Simulation summary

At the DFT-r2SCAN level, the (010) surface of Ti4TaMn [C2/m] (4.4 Å film) shows an average DOS within approximately ±0.2 eV of the Fermi level of 1.383 states/eV per atom.